AsSO5 [P-1, triclinic] by r2SCAN => electron density-of-states effective mass 1.2 mₑ, conduction band effective density of states N_c at room temperature 3.3e+19 per cm³, energy of the next conduction band above the lowest one 1.75 eV, hole mass 1.6 mₑ, m*_DOS,h 2.4 mₑ, effective valence band density of states (300 K) 9.5e+19 per cm³
Ag2SrSiSe2S2 [C2, monoclinic] by r2SCAN => electron density-of-states effective mass 0.27 mₑ, conduction band effective density of states N_c at room temperature 3.5e+18 per cm³, energy of the next conduction band above the lowest one 1.40 eV, hole mass 0.41 mₑ, m*_DOS,h 0.43 mₑ, effective valence band density of states (300 K) 7.1e+18 per cm³
MgCr3(SO4)6 [P1] by r2SCAN+U => electron density-of-states effective mass 8.0 mₑ, conduction band effective density of states N_c at room temperature 5.7e+20 per cm³, spacing of the two lowest conduction bands in the spin channel of the CBM 2.48 eV, energy of the opposite-spin conduction band minimum above the CBM 2.81 eV, hole mass 7.0 mₑ, m*_DOS,h 3.7 mₑ
Rb2IF5 [P-1] by r2SCAN => electron density-of-states effective mass 7.7 mₑ, conduction band effective density of states N_c at room temperature 5.4e+20 per cm³, energy of the next conduction band above the lowest one 0.26 eV, hole mass 8.5 mₑ, m*_DOS,h 8.4 mₑ, effective valence band density of states (300 K) 6.1e+20 per cm³
Li2CdSnBr6 [R3] by r2SCAN+rVV10 => electron density-of-states effective mass 3.1 mₑ, conduction band effective density of states N_c at room temperature 1.4e+20 per cm³, energy of the next conduction band above the lowest one 0.86 eV, hole mass 2.7 mₑ, m*_DOS,h 8.0 mₑ, effective valence band density of states (300 K) 5.7e+20 per cm³
lanthanum copper oxide (LaCuO3) [Pnma, orthorhombic] by r2SCAN => electron density-of-states effective mass 1.6 mₑ, conduction band effective density of states N_c at room temperature 5.1e+19 per cm³, spacing of the two lowest conduction bands in the spin channel of the CBM 1.00 eV, hole mass 0.59 mₑ, m*_DOS,h 1.7 mₑ, effective valence band density of states (300 K) 5.6e+19 per cm³
LiRb2BS3 [C2, monoclinic] by r2SCAN+rVV10 => electron density-of-states effective mass 4.8 mₑ, conduction band effective density of states N_c at room temperature 2.6e+20 per cm³, energy of the next conduction band above the lowest one 0.11 eV, hole mass 5.0 mₑ, m*_DOS,h 7.5 mₑ, effective valence band density of states (300 K) 5.1e+20 per cm³
ZnAl2(SeO3)4 [Pc] by r2SCAN => electron density-of-states effective mass 4.3 mₑ, conduction band effective density of states N_c at room temperature 2.2e+20 per cm³, energy of the next conduction band above the lowest one 0.03 eV, hole mass 11 mₑ, m*_DOS,h 12 mₑ, effective valence band density of states (300 K) 1.1e+21 per cm³
Cs2RbTlF6 [Fm-3m] by r2SCAN => electron density-of-states effective mass 0.77 mₑ, conduction band effective density of states N_c at room temperature 1.7e+19 per cm³, energy of the next conduction band above the lowest one 3.41 eV, hole mass 2.4 mₑ, m*_DOS,h 15 mₑ, effective valence band density of states (300 K) 1.5e+21 per cm³
sodium lithium telluride (Na3LiTe2) [P-4m2, tetragonal] by r2SCAN+rVV10 => electron density-of-states effective mass 0.25 mₑ, conduction band effective density of states N_c at room temperature 3.1e+18 per cm³, energy of the next conduction band above the lowest one 0.32 eV, hole mass 1.5 mₑ, m*_DOS,h 5.0 mₑ, effective valence band density of states (300 K) 2.8e+20 per cm³
indium tin fluoride (InSnF5) [Immm, orthorhombic] by r2SCAN => electron density-of-states effective mass 1.1 mₑ, conduction band effective density of states N_c at room temperature 2.7e+19 per cm³, energy of the next conduction band above the lowest one 1.85 eV, hole mass 1.6 mₑ, m*_DOS,h 4.0 mₑ, effective valence band density of states (300 K) 2e+20 per cm³
AgSb2F12 [P-1, triclinic] by r2SCAN+rVV10 => electron density-of-states effective mass 26 mₑ, conduction band effective density of states N_c at room temperature 3.4e+21 per cm³, spacing of the two lowest conduction bands in the spin channel of the CBM 3.24 eV, hole mass 26 mₑ, hole eff. mass (in-plane) 18 mₑ, m*_DOS,h 15 mₑ
cadmium nickel oxide (Cd6NiO8) [Fm-3m, cubic] by r2SCAN+U => electron density-of-states effective mass 0.23 mₑ, conduction band effective density of states N_c at room temperature 2.7e+18 per cm³, energy of the next conduction band above the lowest one 0.91 eV, hole mass 1.1 mₑ, m*_DOS,h 3.3 mₑ, effective valence band density of states (300 K) 1.5e+20 per cm³
Cs3Ca2PaO6 [C2/m] by r2SCAN => electron density-of-states effective mass 1.9 mₑ, conduction band effective density of states N_c at room temperature 6.7e+19 per cm³, energy of the next conduction band above the lowest one 0.45 eV, hole mass 3.7 mₑ, m*_DOS,h 6.0 mₑ, effective valence band density of states (300 K) 3.6e+20 per cm³
potassium tin chloride (KSnCl3) [R3c, rhombohedral] by r2SCAN+rVV10 => electron density-of-states effective mass 8.6 mₑ, conduction band effective density of states N_c at room temperature 6.3e+20 per cm³, energy of the next conduction band above the lowest one 0.00 eV, hole mass 1.8 mₑ, m*_DOS,h 2.0 mₑ, effective valence band density of states (300 K) 6.9e+19 per cm³
CeKGeS4 [P2_1, monoclinic] by r2SCAN+rVV10 => electron density-of-states effective mass 12 mₑ, conduction band effective density of states N_c at room temperature 1e+21 per cm³, spacing of the two lowest conduction bands in the spin channel of the CBM 0.00 eV, energy of the opposite-spin conduction band minimum above the CBM 0.42 eV, m*_DOS,h 15 mₑ, effective valence band density of states (300 K) 1.4e+21 per cm³
RbK2TlBr4 [P2/m] by r2SCAN+rVV10 => electron density-of-states effective mass 0.69 mₑ, conduction band effective density of states N_c at room temperature 1.4e+19 per cm³, energy of the next conduction band above the lowest one 0.75 eV, hole mass 3.2 mₑ, m*_DOS,h 4.4 mₑ, effective valence band density of states (300 K) 2.4e+20 per cm³
C4H8CrO5 [C2/c, monoclinic] by r2SCAN+U+rVV10 => electron density-of-states effective mass 8.9 mₑ, conduction band effective density of states N_c at room temperature 6.6e+20 per cm³, spacing of the two lowest conduction bands in the spin channel of the CBM 0.00 eV, hole mass 34 mₑ, m*_DOS,h 15 mₑ, effective valence band density of states (300 K) 1.5e+21 per cm³
PdGeS [Pca2_1, orthorhombic] by r2SCAN => electron density-of-states effective mass 0.43 mₑ, conduction band effective density of states N_c at room temperature 7.1e+18 per cm³, energy of the next conduction band above the lowest one 0.54 eV, hole mass 0.43 mₑ, m*_DOS,h 1.2 mₑ, effective valence band density of states (300 K) 3.5e+19 per cm³
rubidium americium oxide (Rb3AmO4) [P2/c, monoclinic] by r2SCAN => electron density-of-states effective mass 4.2 mₑ, conduction band effective density of states N_c at room temperature 2.2e+20 per cm³, spacing of the two lowest conduction bands in the spin channel of the CBM 0.54 eV, energy of the opposite-spin conduction band minimum above the CBM 2.24 eV, hole mass 6.1 mₑ, m*_DOS,h 5.3 mₑ
strontium zinc oxide (SrZnO2) [R-3m, rhombohedral] by r2SCAN => electron density-of-states effective mass 0.57 mₑ, conduction band effective density of states N_c at room temperature 1.1e+19 per cm³, energy of the next conduction band above the lowest one 4.96 eV, hole mass 1.8 mₑ, m*_DOS,h 3.6 mₑ, effective valence band density of states (300 K) 1.7e+20 per cm³
TcI2F2 [Immm, orthorhombic] by r2SCAN+rVV10 => electron density-of-states effective mass 3.6 mₑ, conduction band effective density of states N_c at room temperature 1.7e+20 per cm³, spacing of the two lowest conduction bands in the spin channel of the CBM 0.00 eV, hole mass 1.9 mₑ, m*_DOS,h 3.0 mₑ, effective valence band density of states (300 K) 1.3e+20 per cm³
Dy3Si2O6Cl5 [C2/m] by r2SCAN => electron density-of-states effective mass 3.0 mₑ, conduction band effective density of states N_c at room temperature 1.3e+20 per cm³, energy of the next conduction band above the lowest one 0.22 eV, hole mass 5.2 mₑ, m*_DOS,h 5.5 mₑ, effective valence band density of states (300 K) 3.2e+20 per cm³
C23H14Br2O [P-1] by r2SCAN+rVV10 => electron density-of-states effective mass 7.4 mₑ, conduction band effective density of states N_c at room temperature 5e+20 per cm³, energy of the next conduction band above the lowest one 0.01 eV, hole mass 13 mₑ, m*_DOS,h 7.3 mₑ, effective valence band density of states (300 K) 5e+20 per cm³
Zn3InAlSe6 [R3] by r2SCAN+rVV10 => electron density-of-states effective mass 0.18 mₑ, conduction band effective density of states N_c at room temperature 1.9e+18 per cm³, energy of the next conduction band above the lowest one 0.74 eV, hole mass 0.73 mₑ, m*_DOS,h 1.6 mₑ, effective valence band density of states (300 K) 5.1e+19 per cm³
rubidium americium tungsten oxide (RbAmW2O8) [C2/c, monoclinic] by r2SCAN => electron density-of-states effective mass 26 mₑ, conduction band effective density of states N_c at room temperature 3.4e+21 per cm³, spacing of the two lowest conduction bands in the spin channel of the CBM 1.42 eV, hole mass 42 mₑ, m*_DOS,h 17 mₑ, effective valence band density of states (300 K) 1.8e+21 per cm³
cesium rubidium indium chloride (CsRbIn2Cl8) [I-4, tetragonal] by r2SCAN+rVV10 => electron density-of-states effective mass 0.63 mₑ, conduction band effective density of states N_c at room temperature 1.3e+19 per cm³, energy of the next conduction band above the lowest one 0.86 eV, hole mass 10 mₑ, m*_DOS,h 13 mₑ, effective valence band density of states (300 K) 1.1e+21 per cm³
chromium sulfide (Cr2S3) [R-3m, rhombohedral] by r2SCAN+rVV10 => electron density-of-states effective mass 6.2 mₑ, conduction band effective density of states N_c at room temperature 3.9e+20 per cm³, spacing of the two lowest conduction bands in the spin channel of the CBM 0.00 eV, hole mass 1.9 mₑ, m*_DOS,h 5.3 mₑ, effective valence band density of states (300 K) 3.1e+20 per cm³
CaH4C4O6 [C222_1, orthorhombic] by r2SCAN => electron density-of-states effective mass 6.6 mₑ, conduction band effective density of states N_c at room temperature 4.3e+20 per cm³, energy of the next conduction band above the lowest one 0.00 eV, hole mass 7.6 mₑ, m*_DOS,h 8.9 mₑ, effective valence band density of states (300 K) 6.6e+20 per cm³
NpI2F [R3m, rhombohedral] by r2SCAN+rVV10 => electron density-of-states effective mass 3.6 mₑ, conduction band effective density of states N_c at room temperature 1.7e+20 per cm³, spacing of the two lowest conduction bands in the spin channel of the CBM 0.24 eV, hole mass 22 mₑ, m*_DOS,h 15 mₑ, effective valence band density of states (300 K) 1.4e+21 per cm³
titanium vanadium oxide (TiVO4) [C2/m, monoclinic] by r2SCAN+U => electron density-of-states effective mass 13 mₑ, conduction band effective density of states N_c at room temperature 1.2e+21 per cm³, spacing of the two lowest conduction bands in the spin channel of the CBM 0.01 eV, energy of the opposite-spin conduction band minimum above the CBM 0.36 eV, hole mass 4.5 mₑ, m*_DOS,h 5.7 mₑ
intermetallic La3Au3Bi4 [I-43d, cubic] by r2SCAN+rVV10 => electron density-of-states effective mass 0.67 mₑ, conduction band effective density of states N_c at room temperature 1.4e+19 per cm³, energy of the next conduction band above the lowest one 0.45 eV, hole mass 1.2 mₑ, m*_DOS,h 6.6 mₑ, effective valence band density of states (300 K) 4.2e+20 per cm³